Computed values

Ag3Ba3V4 (C2/m)
functional: DFT (r2SCAN)
remark: the magnetic order is undecided
net moment: 0.35 μB per atom

FeN6P3 (I-42d)
functional: r²SCAN+rVV10
volume: 10.8 Å³ per atom

4H-BaMnO3 (P63/mmc)
functional: r²SCAN+U
energy of formation: -2.53 eV per atom

As4La2Sr3 (P21/m)
functional: DFT (r2SCAN)
density: 4.98 g/cm³
energy above competing phases: 44 meV/atom
cohesive energy: 4.28 eV/atom

LaYNiS5 (P-1)
functional: r²SCAN+rVV10
net moment: 0.00 μB per atom

Ru2Be17 (P-6m2)
functional: the RPA on the volume (on r²SCAN's orbitals)
volume by the RPA: 8.58 Å³ per atom

HgO11Ta4 (Ima2)
functional: r²SCANh
computed band gap: 4.39 eV

AlCuMg2Te4 (I-4), light: 450, lifetime: 1, gap: G0W0, bands: semilocal
functional: AMSET (on r²SCAN's bands)
mobility of electrons in the cell: 462.1 cm²/(V s)
mobility of holes in the cell: 49.8 cm²/(V s)